Computed values

We ran MACE-MPA-0 (machine-learned potential) on FeCrNa₆Si₂C₂O₁₄ (Pm) (+0.75% [010]/[100] shear strain) (remark: not the ground state) and found that its energy relative to the unstrained cell is 0.065 meV/atom and its shear stress is 0.231 GPa.
We ran r2SCANh on ordered Mg₀.₅Hg₀.₂₅Zn₀.₂₅S (I4̄2m) and found that its calculated band gap is 2.79 eV.
We ran vdW-DF-cx on Ni₈Co₂Rh (C2/m) and found that its density of states within about 0.4 eV of the Fermi level is 1.346 states/eV per atom, its spin polarisation near the Fermi level is -51.78 % and its largest spin moment on one atom is 1.663 μB.
We ran PBEsol+DMFT on AlIr₂Ti (Fm3̄m) and found that its largest lasting moment of a d shell in the paramagnet is 0.155 μB, its largest instantaneous moment of a d shell is 1.522 μB and its mass enhancement of the quasiparticles is 1.051.
When ordered ZrVS₃.₅Se₀.₅ (Cm) is calculated with DFT-PBEsol, the magnetic moment is 0.12 μB/atom.
We ran DFT-r2SCAN on Cu₃FeC₆N₆ (P3̄1m) (remark: doubtful: it includes the strain energy of another functional's geometry) and found that its formation energy is 0.32 eV/atom.
We ran vdW-DF3-opt1 on CdCN₂ (R3̄m) (biaxially strained by -2.4% in the (0001) plane) and found that its calculated band gap is 2.10 eV.
When V₅Se₄ (I4/m) (biaxially strained by +0.75% in the (001) plane) is calculated with DFT-PBEsol, the energy relative to the unstrained cell is 1.287 meV/atom and the mean in-plane stress, positive in tension is 1.911 GPa.
We ran DFT-PBEsol on InAg₂CuLa₄ (R3̄m) and found that its volume is 26.2 Å³/atom.
When GaIn₅N₅As (Cm) (biaxially strained by +2% in the (001) plane) is calculated with DFT-HSE06, the calculated band gap is 0.00 eV.
We ran TASK on HfCdCu₂Se₄ (I4̄2m) (uniaxial strain ε = +1% along [001]) and found that its calculated smallest direct gap is 1.493 eV.
We ran DFT-HSE06 on HfTi3O8 (P422) and found that its density is 6.357 g/cm³, its mean distance to the nearest neighbour is 1.905 Å, its lattice constant a is 4.947 Å, its lattice constant c is 4.804 Å and its mean distance from the Ti site to its first shell of neighbours is 1.982 Å.
We ran DFT-r2SCAN on Ca₂GeO₄ (P2₁/c) and found that its formation energy is -2.79 eV/atom.
When H₄MnO₂F₂ (C2/m) (using the H₄CuO₂F₂ cell parameters) is calculated with PBEsol+DMFT, the largest lasting moment of a d shell in the paramagnet is 4.879 μB and the largest instantaneous moment of a d shell is 4.891 μB.
We ran optPBE-vdW on Ta₆CP₅ (Amm2) and found that its density of states within about 0.4 eV of the Fermi level is 0.297 states/eV per atom.
We ran optPBE-vdW on LuMg₅ (P4/mmm) and found that its formation energy is -0.01 eV/atom.